C2H6Hg in P21/c, at 2 GPa by HSE06+D3 → calculated smallest direct gap 5.094 eV, hole mass (harmonic mean over directions) 1.619 m_e
Bi2SbS2 in C2/m, +1.5% (001) biaxial strain by HSE06 hybrid DFT → calculated smallest direct gap 0.908 eV, energy relative to the unstrained cell 1.633 meV/atom, mean in-plane stress, positive in tension 0.737 GPa
87R-carborundum, -2.4% (11-20) biaxial strain by HSE06 hybrid DFT → calculated smallest direct gap 4.070 eV, energy relative to the unstrained cell 22.03 meV/atom, mean in-plane stress, positive in tension -14.67 GPa [observed: unstrained SiC (cubic, F-43m): smallest direct gap 6.0 eV (300 K)]
C6H11NO5 in P1 by rVV10 → calculated smallest direct gap 4.777 eV
C4Cl3CoO4Pb in R3 by M11 → calculated smallest direct gap 8.530 eV
In2Al5P5Sb2 in R3m, +3% uniaxial strain along [11-20], other dimensions held by HSE06 hybrid DFT → calculated smallest direct gap 0.989 eV, energy relative to the unstrained cell 8.392 meV/atom, uniaxial stress, positive in tension 3.649 GPa
ditellurium iodide in C2/m, under +4.5% shear between [001] and [010] by LC-ωPBE → calculated smallest direct gap 5.571 eV
tetraiodomethane in C2/c, P = 8 GPa by HSE06+D3 → calculated smallest direct gap 1.722 eV